Computed values

Task: estimate the ωB97M-V//ωB97X-D3(BJ) result for gaseous BMe2(OH2) (name: aquadimethylboron).
Answer: contribution of boron 2p atomic orbitals to the molecular orbital holding the excess electron in the dissociated anion 42 %, contribution of boron 2s atomic orbitals to the molecular orbital holding the excess electron in the dissociated anion 20 %, contribution of hydrogen 1s atomic orbitals to the molecular orbital holding the excess electron in the dissociated anion 15 %, contribution of oxygen 2p atomic orbitals to the molecular orbital holding the excess electron in the dissociated anion 6 %, proportion of the fragmented anion's extra-electron orbital not accounted for by shells occupied in the isolated atoms 11 % and spatial extent (rms radius) of the excess-electron orbital in the fragmented anion 2.0 Å